First-principles data

Q: What does r2SCAN give for Ba$_{3}$Lu$_{4}$O$_{9}$ (R3, #146)?
A: The hydrostatic piezoelectric coefficient is 2.7 pC/N, the least principal strain coefficient in a field along the polar axis is 0.2 pC/N, the largest piezoelectric shear coefficient is 4.6 pC/N and the largest coupling of a shear thickness vibration is 0.6 %.

Q: What does r2SCAN+rVV10 give for CdAl$_{4}$Sb$_{4}$S (Cm, #8)?
A: The volume is 28 Å³/atom.